At the r2SCAN level, an extra Mo atom in densified amorphous SiO2 (charge +3, mean over cells' lowest sites) (remark: this method missed its lab check; the glass is a bond-switching model) shows a distance from Mo to its nearest atom of 2.02 Å.
According to r2SCAN, an extra Mo atom in amorphous SiOₓ with x = 1.75 (charge +1, mean over cells' lowest sites) (remark: this method missed its lab check; the glass is a bond-switching model) has a distance from Mo to its nearest atom of 2.21 Å.